Computed values

With r2SCAN+rVV10, we obtain for the reaction Ge-S + H2 → Ge-H + H-S of one molecule with one Ge-S bond in a-GeS2 (reaction product at one 2.25 Å bond chosen for a low-energy saddle point, where the attacked Ge had 4 S neighbours and the leaving S had 2 Ge, its other bond lying at 104° to this one) (remark: a learned potential made the glass; other bonds change too) a leaving-group distance d(Ge–S_lg) at the attacked Ge of 3.37 Å, a Ge(attacked)–H(attacking, from the molecule) distance of 1.53 Å, a distance of the transferred hydrogen from the incoming molecule's attacking hydrogen of 3.96 Å and a distance between the leaving-group sulfur and the transferring hydrogen of 1.37 Å.